reduced-density amorphous InGaZnO4 (ρ = 5.53 g cm⁻³), O atom (bonded to 1 In and 3 Zn; 3.15 Å from the defect) at interstitial H (charge -1; as a hydroxyl; nearest metals In at 2.5 Å, Ga at 2.5 Å, Ga at 2.6 Å, Zn at 2.6 Å and In at 3.1 Å) / r²SCAN (remark: such values missed their lab check; a learned potential made the glass; metals trap two of the electrons, and in HSE06 such forms are almost never as stable as charge +1; includes a lasting rearrangement of the glass) / quadrupole coupling C_Q of ¹⁷O: 2.32 MHz / field-gradient asymmetry η: 0.63